First-principles data

[DFT (r2SCAN)] tetragonal BiFeO3: largest site-resolved magnetic moment = 3.60 Bohr magnetons, saturation magnetization = 0.00 T, energy of the lowest non-ferromagnetic order relative to the ferromagnetic state = -190 meV per magnetic atom; vs lab value: BiFeO3 (perovskite, R3c): ordered moment = 3.7 μB (for Fe, neutron diffraction); BiFeO3 (rhombohedral R3c): saturation magnetisation = 0.0149 T (film, 298 K, weak ferromagnetism, maximum field 30 kOe, substrate contribution subtracted, magnetic hysteresis loop)
[r2SCAN+U] Al2CrGaO6 [Cm, #8]: largest site-resolved magnetic moment = 2.40 Bohr magnetons, saturation magnetization = 0.00 T, energy of the lowest non-ferromagnetic order relative to the ferromagnetic state = -10 meV per magnetic atom
[r2SCAN+rVV10] AlMn2O6Rb [P1, #1] (remark: the magnetic order is undecided): largest site-resolved magnetic moment = 2.55 Bohr magnetons, saturation magnetization = 0.50 T, energy of the lowest non-ferromagnetic order relative to the ferromagnetic state = 0.0 meV per magnetic atom
[r2SCAN+U] Cs2F6NiPd [P4/mmm, #123]: largest site-resolved magnetic moment = 1.74 Bohr magnetons, saturation magnetization = 0.00 T, energy of the lowest non-ferromagnetic order relative to the ferromagnetic state = -203 meV per magnetic atom
[r2SCAN+U] Rb3Fe5O9 [P-3m1]: largest site-resolved magnetic moment = 4.01 Bohr magnetons, saturation magnetization = 0.00 T, energy of the lowest non-ferromagnetic order relative to the ferromagnetic state = -196 meV per magnetic atom
[DFT (r2SCAN)] H3Mn7Ti6 [R32, #155] (remark: the magnetic order is undecided): largest site-resolved magnetic moment = 3.01 Bohr magnetons, saturation magnetization = 0.00 T, absolute DOS spin polarization at EF = 0.0 %
[r2SCAN+rVV10] BiC3Ni [R-3m, #166] (remark: the magnetic order is undecided): largest site-resolved magnetic moment = 0.26 Bohr magnetons, saturation magnetization = 0.04 T, absolute DOS spin polarization at EF = 36 %, energy of the lowest non-ferromagnetic order relative to the ferromagnetic state = 0.0 meV per magnetic atom
[r2SCAN+U] LiCr3O8 [C2/m]: largest site-resolved magnetic moment = 2.33 Bohr magnetons, saturation magnetization = 0.00 T, energy of the lowest non-ferromagnetic order relative to the ferromagnetic state = -3 meV per magnetic atom
[PBE+U] Cl3LiV [P6322, #182]: largest site-resolved magnetic moment = 2.45 Bohr magnetons, saturation magnetization = 0.00 T, energy of the lowest non-ferromagnetic order relative to the ferromagnetic state = -105 meV per magnetic atom
[DFT (r2SCAN)] Ba3FeN3 [P63/m]: largest site-resolved magnetic moment = 1.56 Bohr magnetons, saturation magnetization = 0.00 T, energy of the lowest non-ferromagnetic order relative to the ferromagnetic state = -53 meV per magnetic atom
[DFT (r2SCAN)] CuOPPa [P4/nmm, #129]: largest site-resolved magnetic moment = 0.62 Bohr magnetons, saturation magnetization = 0.17 T, absolute DOS spin polarization at EF = 78 %, energy of the lowest non-ferromagnetic order relative to the ferromagnetic state = 25 meV per magnetic atom
[r2SCAN+U] CrVMoO6 [P42nm]: largest site-resolved magnetic moment = 2.39 Bohr magnetons, saturation magnetization = 0.63 T, energy of the lowest non-ferromagnetic order relative to the ferromagnetic state = 17.4 meV per magnetic atom
[r2SCAN+U] Cr2O4Si [I-42m, #121]: largest site-resolved magnetic moment = 3.01 Bohr magnetons, saturation magnetization = 0.00 T, energy of the lowest non-ferromagnetic order relative to the ferromagnetic state = -126 meV per magnetic atom
[r2SCAN+U] NiO3Pd2 [P4/mmm, #123]: largest site-resolved magnetic moment = 1.67 Bohr magnetons, saturation magnetization = 0.00 T, absolute DOS spin polarization at EF = 0.0 %, energy of the lowest non-ferromagnetic order relative to the ferromagnetic state = -61 meV per magnetic atom
[DFT (r2SCAN)] TcMn6Ir6 [Immm]: largest site-resolved magnetic moment = 3.55 Bohr magnetons, saturation magnetization = 0.00 T, absolute DOS spin polarization at EF = 0.0 %, energy of the lowest non-ferromagnetic order relative to the ferromagnetic state = -371 meV per magnetic atom
[DFT (r2SCAN)] Fe13Pr6Sb [I4/mcm, #140] (remark: 4f moments left out): largest site-resolved magnetic moment = 2.93 Bohr magnetons, saturation magnetization = 0.00 T, absolute DOS spin polarization at EF = 0.0 %, energy of the lowest non-ferromagnetic order relative to the ferromagnetic state = -5 meV per magnetic atom